Calculated properties

Compound & Symmetry & Theory & Remark & Bulk modulus B0 [GPa] \\
\hline
Cd2Sn3O8 & C2/m & SevenNet-0 (machine-learned potential) & - & 99 \\
ZnNiLaGe2 & I-4m2, tetragonal & PBEsol & - & 106 \\
Rb2SeO2F4 & I4/mmm, tetragonal & PBEsol & - & 18 \\
SnGe3C2 & P3m1, trigonal & HSE06 & - & 109 \\
Mo3S5Te & P3m1, trigonal & GFN1-xTB (tight binding) & doubtful: it relaxed to a cell whose proportions differ from the given one's by over 8% & 52 \\
AgPt3Ca2 & R-3m, rhombohedral & HSE06 & - & 116 \\
RhHfLiGe & F-43m, cubic & PET-MAD-S 1.6 (machine-learned potential) & - & 139 \\
AlMo2 & Cmcm, orthorhombic & PET-OMat-S (machine-learned potential) & - & 185 \\
Al4NiAg3 & P4/mmm, tetragonal & MACE-MPA-0 (machine-learned potential) & - & 89 \\
In4AlP2As3 & R3m & PBEsol & - & 63 \\
CuMgF4 & P21/c, monoclinic & SevenNet-l3i5 (machine-learned potential) & - & 77 \\
Cs2TeBr4I2 & C2/m, monoclinic & PET-OMAD-S+D3(BJ) (machine-learned potential) & - & 19 \\
Ag3Ni & P4/mmm, tetragonal & PBEsol & - & 138 \\
ZnCd3TeS3 & Pmm2, orthorhombic & Stillinger-Weber (force field) & - & 63 \\
Al4RhBaSi2 & P4/mmm, tetragonal & PET-OMat-S (machine-learned potential) & - & 83 \\
CdSr2P2 & Cmc21, orthorhombic & PET-MAD-S 1.6 (machine-learned potential) & - & 46 \\
InIrS & Pmn21, orthorhombic & SOGGA & - & 140 \\
NbPt2 & I4/mmm & PET-OMat-S (machine-learned potential) & - & 226 \\
Nb2Ge & P-62m, hexagonal & PET-OMAD-S (machine-learned potential) & - & 174 \\
AlGe3C3N & Pm, monoclinic & PET-OMat-S (machine-learned potential) & - & 165 \\
NbW2Si6 & Fmmm, orthorhombic & PET-OMAD-S (machine-learned potential) & - & 196 \\
Ga2AgPd2Y & P-3m1, trigonal & PET-OMat-S (machine-learned potential) & - & 97 \\
half-Heusler IrTaGe & - & HSE06 & - & 221 \\
Sc2As & P4/nmm & LDA & - & 99 \\
Sn2PtS3Se3 & P3m1 & rVV10 & - & 41 \\
ZrLiCsF6 & P312, trigonal & PET-MAD-S 1.6 (machine-learned potential) & - & 27 \\
PtRu2Nb & P4/mmm, tetragonal & PET-OMat-S (machine-learned potential) & - & 258 \\
Sn4AsIBr4 & Cm, monoclinic & PBEsol & - & 17 \\
AuCaLa3 & Pm-3m, cubic & PBEsol & - & 39 \\
BaNa4P2 & R-3m, rhombohedral & PBEsol & - & 31 \\
YLaCd4 & F-43m, cubic & HSE06 & - & 56 \\
Al2GaScN4 & P-42m, tetragonal & MACE-MPA-0 (machine-learned potential) & - & 174 \\